Calculated properties

PBEsol gives silicon incorporated on the aluminum sublattice in rhombohedral AlCoF₆ (space group R3̄) (1 in 4) a DOS within ~0.4 eV of E_F of 0.447 states/eV per atom, a spin polarisation near the Fermi level of -99.67 %, a total magnetic moment per cell of 15 μB and a maximum local spin moment of 3.070 μB.
r²SCAN gives antimony incorporated on the indium sublattice in hexagonal InNi₃ (space group P6₃/mmc) (1 in 6) a DOS within ~0.4 eV of E_F of 0.886 states/eV per atom, a spin polarisation near the Fermi level of -28.99 % and a maximum local spin moment of 0.242 μB.
TASK predicts that B2 CoAl (space group Pm-3m) has a DOS within ~0.4 eV of E_F of 0.433 states/eV per atom.
r2SCAN+SOC predicts that orthorhombic Ba₄PdZn₃ (space group Pmm2) has a DOS within ~0.4 eV of E_F of 0.829 states/eV per atom.
HSE06 predicts that a neutral germanium antisite on the scandium site (next to 1 As, 2 Ge and 3 Te) in monoclinic AsGeSc₄Te₂ (space group P2/m) (32-atom cell) has a DOS within ~0.4 eV of E_F of 0.237 states/eV per atom.
r2SCAN-L predicts that hafnium incorporated on the titanium sublattice in monoclinic Ni₃Si₄Ti₂ (space group P2₁/c) (1 in 8) has a DOS within ~0.4 eV of E_F of 0.460 states/eV per atom.
PBEsol gives phosphorus incorporated on the selenium sublattice in tetragonal AgPt₂Se₄ (space group I4₁/amd) (1 in 16) a DOS within ~0.4 eV of E_F of 0.403 states/eV per atom.
AM05 gives a neutral titanium vacancy defect (site 2 of 3) in monoclinic Mo₄N₈RuTi₃ (space group Cm) (32-atom cell) a DOS within ~0.4 eV of E_F of 0.354 states/eV per atom.
r²SCAN gives a neutral silicon vacancy defect in trigonal Al₃AuSi₂Y₃ (space group P31m) (27-atom cell) a DOS within ~0.4 eV of E_F of 0.417 states/eV per atom.
r²SCAN gives rhombohedral InNY₂ (space group R3̄m) a DOS within ~0.4 eV of E_F of 0.482 states/eV per atom.
BEEF-vdW predicts that a neutral scandium vacancy defect (13-fold site) in rhombohedral Ge₂Sc₃ (space group R3̄) (30-atom cell) has a DOS within ~0.4 eV of E_F of 0.668 states/eV per atom.
HSE06 gives a neutral yttrium vacancy defect (next to 5 Se and 1 Si) in tetragonal Se₄SiY₅ (space group I4/m) (30-atom cell) a DOS within ~0.4 eV of E_F of 0.280 states/eV per atom.
HSE06 gives manganese incorporated on the cobalt sublattice (next to 2 Co and 10 Cu) in orthorhombic Co₂Cu₅Pt (space group Cmmm) (1 in 8) a DOS within ~0.4 eV of E_F of 0.254 states/eV per atom, a spin polarisation near the Fermi level of -16.26 %, a total magnetic moment per cell of 19.2 μB and a maximum local spin moment of 4.352 μB.
HSE06 predicts that silver incorporated on the magnesium sublattice in rhombohedral BaCu₂Mg (space group R3̄m) (1 in 8) has a DOS within ~0.4 eV of E_F of 0.434 states/eV per atom.
HISS gives cadmium incorporated on the aluminum sublattice in Heusler AlCu₂Ti (1 in 8) a DOS within ~0.4 eV of E_F of 0.289 states/eV per atom.
PBEsol gives monoclinic Al₈CaNi₄ (space group C2/m) a DOS within ~0.4 eV of E_F of 0.347 states/eV per atom.
r2SCAN+SOC gives a neutral selenium vacancy defect (site 2 of 2) in rhombohedral ScSe₂Y (space group R3m) (28-atom cell) a DOS within ~0.4 eV of E_F of 0.467 states/eV per atom.
LDA (VWN) predicts that tetragonal PdTa (space group P4/nmm) has a DOS within ~0.4 eV of E_F of 0.628 states/eV per atom.
r²SCAN predicts that SnSiGe2C (space group Cm) has a DOS within ~0.4 eV of E_F of 0.123 states/eV per atom and a formation energy referenced to the Cm phases of SnSi₃C and SnGe₃C of 39.08 meV atom⁻¹.
r²SCAN gives trigonal HfTaZr (space group P3m1) (remark: doubtful) a DOS within ~0.4 eV of E_F of 0.956 states/eV per atom.
LDA gives Mo2Re2S5Te2Se (space group Pm) a DOS within ~0.4 eV of E_F of 0.402 states/eV per atom.
PBEsol gives rhombohedral N₄TaZr₃ (space group R3̄m) a DOS within ~0.4 eV of E_F of 0.343 states/eV per atom.
PBEsol+U gives vanadium incorporated on the lead sublattice (site 2 of 2) in rhombohedral NiO₆Pb₂Pt (space group R3) (1 in 6) (remark: not the ground state) a DOS within ~0.4 eV of E_F of 0.256 states/eV per atom, a spin polarisation near the Fermi level of -4.30 %, a total magnetic moment per cell of 5.282 μB and a maximum local spin moment of 1.725 μB.
PBEsol predicts that a neutral chromium antisite on the sulfur site (next to 3 Cr and 1 Zn) in tetragonal AgCr₄S₈Zn (space group I4̄m2) (28-atom cell) has a DOS within ~0.4 eV of E_F of 0.243 states/eV per atom, a spin polarisation near the Fermi level of 21.36 %, a total magnetic moment per cell of 29.58 μB and a maximum local spin moment of 3.567 μB.